First-principles data

At the DFT-PBEsol level, NaAgHgGeSSe3 [P1] (-1% biaxial strain in the (010) plane) shows a calculated smallest direct gap of 0.423 eV.

At the DFT-HSE06 level, ordered Sr0.5Ca0.5O [R-3m, no. 166] shows a calculated smallest direct gap of 5.192 eV.

According to GW (G0W0@HSE06), ordered Al0.75Ga0.25O [P1, no. 1] (+2.4% uniaxial strain parallel to [001]) has a calculated smallest direct gap of 4.830 eV.

At the DFT-HSE06 level, C7 Ge5 Ti2 [R3m, no. 160] (biaxially strained by +2.4% in the (0001) plane) shows a calculated smallest direct gap of 2.471 eV.

At the DD-r2SCANH+SOC level, Pb1 S4 Te2 Zn5 [Cm, no. 8] shows a calculated smallest direct gap of 2.314 eV.

As measured, Sr2Nb2O7 (Cmc21) has a band gap of 3.9 eV (layered perovskite). According to HISS, strontium pyroniobate [Cmc2_1, no. 36] has a calculated smallest direct gap of 5.028 eV.

At the DFT-r2SCAN level, Ga5AlAs6 [P31m] shows a calculated smallest direct gap of 1.091 eV.

According to DD-RSH-CAM, Au1 Mg1 O2 [C2/m, no. 12] has a calculated smallest direct gap of 2.057 eV.

At the DFT-HSE06 level, sodium telluride [P4/nmm, no. 129] shows a calculated smallest direct gap of 2.408 eV.

According to DFT-r2SCAN, Ge5 S2 Sn1 Te4 [Cm, no. 8] has a calculated smallest direct gap of 0.606 eV.

At the r2SCAN+SOC level, In2Al2SbAs3 [P-4m2] (-1.5% uniaxial strain along [001]) shows a calculated smallest direct gap of 0.684 eV.

According to DFT-r2SCAN, Au1 Br1 I5 Na2 Y1 [P1, no. 1] has a calculated smallest direct gap of 2.899 eV.

According to HISS+SOC, Ba4 O5 Pb1 [I4, no. 79] (biaxially strained by +3% in the (001) plane, cell otherwise fixed) has a calculated smallest direct gap of 4.056 eV.

At the DFT-r2SCAN level, bismuth oxyselenide [I4/mmm, no. 139] (uniaxial ε_[100] = +1%, ε⊥ = 0) shows a calculated smallest direct gap of 1.646 eV.

According to DFT-r2SCAN, O4 Se3 Y4 [Amm2, no. 38] (cell parameters taken from La4Se3O4) (remark: doubtful: the k-mesh, or the interpolation on it, may be too coarse) has a calculated smallest direct gap of 0.721 eV.

According to DFT-HSE06, Hg2 In1 K1 Se4 [I222, no. 23] (shear strain of +1.5% between the [100] and [010] directions) has a calculated smallest direct gap of 2.398 eV.